compound; system; theory; minimum non-bonding separation of adsorbate P from surface C [Å]; largest adsorption-induced change in P-H bond length [Å]
PH3 adsorption complex on graphite(0001); molecularly adsorbed at 0.77 per nm²; r2SCAN+rVV10; 3.38; 0.001